When La4Cu2WO8Se2 (space group Ccce) is calculated with DFT-HSE06, the calculated electronic band gap is 2.00 eV. When WCa2TeO8 (space group P2) is calculated with DFT-r2SCAN, the calculated electronic band gap is 3.20 eV. We ran DFT-r2SCAN on the (100) surface of MnCoGe (space group Pnma) and found that its work function Φ is 3.95 eV. We ran DFT-r2SCAN on the (010) surface of KAlO(TeO3) (space group Cmc21) and found that its ionization potential (IP) is 5.16 eV. When CaSr2ONF (space group Imm2) is calculated with the study of doping limits (r2SCAN, against HSE06's band edges), the lowest Fermi level attainable by p-type doping, referenced to the VBM is 0.84 eV and the doping limit (lesser of n-type and p-type) is 0.84 eV. When MoPb15O16 (space group I4mm) is calculated with DFT-r2SCAN, the E_f is -1.20 eV atom⁻¹. We ran DFT-r2SCAN on Sn5Ru8Nb3Sr2K (space group P4/mmm) and found that its atomic volume is 22.1 Å3/atom. Experimentally, SnMgLi2Se4 (orthorhombic) has a density of 3.867 g/cm³ (calculated from X-ray cell). When SnMgLi2Se4 (space group I-42m) is calculated with r2SCAN+rVV10, the mass per unit volume is 3.90 g cm⁻³, the energy above the lowest-energy combination of other phases is 5 meV per atom and the energy of cohesion is 3.50 eV atom⁻¹.